DFT results

MACE-MPA-0 (machine-learned potential) gives orthorhombic RuCoPtSi₆ (Cmcm) a V/N of 14.8 Å³ per atom. MACE-MPA-0 (machine-learned potential) gives rhombohedral PbMg₃S₄ (R3m) (at 4 GPa) a V/N of 24.1 Å³ per atom. DFT (LDA) predicts that NiSi2 (Fm-3m) has a lowest zone-centre optic mode frequency (negative when imaginary) of 315.6 cm-1. DFT-PBEsol predicts that rhombohedral LaYAl₂O₆ (R32) (-1.2% biaxial strain in the (0001) plane) has a lowest zone-centre optic mode frequency (negative when imaginary) of -101.8 cm-1, a direction-averaged optical dielectric constant of 4.516, a static refractive index n(0) averaged over directions of 2.125 and a birefringence Δn (ne − no) of -0.031. CHGNet 0.3.0 (machine-learned potential) predicts that monoclinic ZrTiCo₂Si₄ (Pm) (+1% biaxial strain in the (100) plane) has a V/N of 13.7 Å³ per atom. DFT-r2SCAN gives monoclinic AgIn (C2/m) (+3% biaxial strain in the (001) plane) a maximum first-shell bond length around indium of 3.195 angstrom and an out-of-plane strain normal to (001) of -2.741 %. DFT-PBEsol predicts that tetragonal tungsten trioxide (P4/nmm) (-1.5% biaxial strain in the (100) plane) has a cell length c of 3.855 angstrom, a mass per unit volume of 7.021 g cm⁻³, an average nearest-neighbor distance ⟨dNN⟩ of 1.837 angstrom, a d_min(O–first shell) of 1.778 angstrom, a maximum first-shell bond length around oxygen of 1.897 angstrom and an out-of-plane strain normal to (100) of 1.368 %. Measurements on unstrained WO3 (P21/c) find a density of 7.16 g/cm³ (specific gravity). Measurements on unstrained WO3 (tetragonal, P4/nmm) find a = 5.25, c = 3.915 Å (above 700 °C). DFT-PBE predicts that cubic Sn₂ScTaO₆ (Fm3̄m) (at 10 GPa) has a V/N of 12.9 Å³ per atom. GW (G0W0@PBE) gives zinc-blende AlP (F-43m) a calculated minimum vertical band gap of 4.340 eV. When it is measured, the smallest direct gap is 3.6 eV (298 K). DFT-PBEsol gives Cr (Im-3m) a density of states N(E) averaged over approximately EF ± 0.2 eV of 0.687 states/eV per atom, an average vF of 5.375 10⁵ m/s, a GH of 144.3 GPa, a Young's modulus (Voigt–Reuss–Hill average) of 370.3 GPa, an elastic stiffness constant C11 of 550.8 GPa and an elastic stiffness constant C12 of 151.6 GPa. In experiments on it, the shear modulus is 115.3 GPa (bcc), the Young's modulus is 279 GPa (bcc), the C11 is 350 GPa (bcc) and the C12 is 66 GPa (single crystal). DFT-PBE gives rock-salt hafnium nitride an elastic stiffness constant C44 of 115.2 GPa, a Poisson's ratio νH in the Hill approximation of 0.260, a polycrystalline longitudinal elastic wave velocity vl of 5.941 km s⁻¹, a S-wave velocity of the polycrystalline material of 3.384 km s⁻¹ and a ΘD (elastic) of 492.3 K. When it is measured, the C44 is 150 GPa (rock salt), the Poisson's ratio is 0.25 (cubic) and the Debye temperature is 291 K (NaCl type, 298 K, diffraction, X-ray Debye-Waller factors). DFT-PBEsol gives InAlPAs (R3m) (remark: without LO-TO splitting) an ω_max(Γ) of 378 cm-1. rVV10 predicts that 1T-hafnium diselenide (P3̄m1) has a bulk modulus B0 of 36 GPa. DFT-PBEsol predicts that Heusler VMn₂Al (Fm3̄m) (remark: doubtful) has a lowest zone-centre optic mode frequency (negative when imaginary) of 255.1 cm-1. DFT-PBEsol gives trigonal zinc germanium nitride (P3m1) a mass per unit volume of 5.968 g cm⁻³, an average nearest-neighbor distance ⟨dNN⟩ of 1.881 angstrom, a cell length a of 3.175 angstrom, a cell length c of 5.291 angstrom and an average first-shell bond length around the Ge site of 1.796 angstrom. PBE+D3(BJ) gives orthorhombic NaLi₂F₃ (Immm) a calculated minimum vertical band gap of 7.655 eV.